Computed values

## Co2 Ga2 Ir1 Ni3 (space group P4̄m2)
r2SCAN results
length of lattice vector a: 3.682 Å
unit cell dimension c: 6.960 Å
ρ: 11.01 g/cm³
mean distance to the closest neighbouring atom: 2.510 Å
shortest Co–X distance (X in the first shell): 2.512 Å
maximum first-shell bond length around cobalt: 2.604 Å

## PdIn2Br4Cl2 (space group I4/mmm)
HSE06 results
computed minimum vertical band gap: 1.049 eV

## B6 Mg1 V2 (space group P6/mmm)
SCAN results
density of states N(E) averaged over approximately EF ± 0.2 eV: 0.248 states/eV per atom

## Ag1 Eu1 F1 Te1 (space group P4/nmm), +1.5% strain applied along the [110] axis
PBEsol results
average strain perpendicular to the loading direction: -0.534 %

## MnSnS4 (space group P2/m), no spin
MS2 results
remark: doubtful: it includes the strain energy of another functional's geometry
energy referenced to the solution from a ferromagnetic initial guess: 1799 meV per Mn atom

## Ag1 Ca2 S4 Sc1 (space group P2/m), +2.4% strain applied along the [100] axis
HSE06 results
remark: doubtful
CBM effective mass: 0.56 m₀

## Ir2 Lu1 Ti2 (space group I4/mmm)
r2SCAN+rVV10 results
ΔEf: -0.86 eV atom⁻¹

## Mo3 Nb4 Ni2 (space group P3̄m1), uniaxial strain ∥ [11̄00]: -2.25%, transverse dimensions constant
HSE06 results
computed VBM–CBM gap: 0.00 eV